| crystal | space group | case | method | result |
|---|---|---|---|---|
| LiSbTe2 | R-3m | - | PET-OMAD-S+D3(BJ) (machine-learned potential) | lowest optical phonon at the zone centre (negative if imaginary) 67.69 cm⁻¹ |
| As2Ca3P | P-62m | uniaxial strain ε = -0.75% along [0001] | SevenNet-0 (machine-learned potential) | lowest optical phonon at the zone centre (negative if imaginary) 71.67 cm⁻¹ |
| MgPb2Se4Zn | P-42m | - | r2SCAN meta-GGA | lowest optical phonon at the zone centre (negative if imaginary) 34.52 cm⁻¹ |
| RbKNb2O6 | R3m | - | r2SCAN+D3(BJ)-ATM | lowest optical phonon at the zone centre (negative if imaginary) 156.4 cm⁻¹; mean electronic relative permittivity 4.846; long-wavelength refractive index (mean over directions) 2.201; birefringence (extraordinary less ordinary index) -0.111 |